Computed values

Ga2Au4Y3 [No. 12] by PET-MAD-S 1.6 (machine-learned potential) → ΔHf -0.89 eV/atom
ZnRhZrMg [No. 216] by DFT-LDA → D(E) averaged from about 0.2 eV below to about 0.2 eV above EF 0.711 states/eV per atom, mean magnitude of the group velocity on the Fermi surface 4.156 10⁵ m/s
NbW3Se7Te [P3m1] by r2SCAN+rVV10 → length of lattice vector a 3.369 Å, length of lattice vector c 26.31 Å
AlTa [No. 141], (101) slab, film thickness 10.7 Å by PET-OMAD-S (machine-learned potential) → surface energy σ 2.26 J m-2
KCaCl3 (potassium calcium chloride) [No. 63], neutral V_{Ca} center, 30 atoms per supercell by B3PW91 → net spin magnetisation per cell 2 μ_B
MgCd3Zn2Se6 [Cm], As substituting for Se (site 4 of 6), 1 in 18 by HSE03 → calculated largest eigenvalue gap in the neighborhood of the Fermi level 0.980 eV, net spin magnetisation per cell 1 μ_B, largest single-site spin moment (m_max) 0.254 μ_B
ordered In0.25Ga0.5Al0.25P [No. 111], Hg_{Ga} center, 1 out of 8 by DFT-LDA (remark: doubtful: it includes the strain energy of another functional's geometry) → energy of substitution 1.60 eV
TcSrO3 [No. 12], (100) slab, film thickness 12.2 Å by hybrid DFT (HSE06) → surface energy σ 0.44 J m-2